Calculated properties

Crystal; Space group; Theory; Formation energy [eV per atom]
trigonal CdZnSSe; P3m1; PBE; -0.6
hexagonal HoEu2Co8Al; P6_3/mmc; PBE+U; 0.0